Calculations on AlGaAs₂(100) (P-4m2) [zincblende (110)] on top of RbLuS₂(10-14) (R-3m) with r²SCAN+rVV10 with HSE06 band edges yield a valence offset (film less substrate) of 1.17 eV and a conduction offset (film less substrate) of -0.31 eV.